rev-vdW-DF2 run on OBO(a) → BO(a) + O(a) on the Ir(211) facet (remark: the barrier may be too low, as DFT didn't follow the whole path) finished: breaking O-B bond distance at the TS = 2.29 Å, transition-state imaginary-mode wavenumber with immobile slab atoms, sign dropped = 150 cm⁻¹, net charge on the adsorbate at the saddle point (Bader partitioning) = -0.83 e, zero-point vibrational energy correction to the forward reaction barrier = -0.05 eV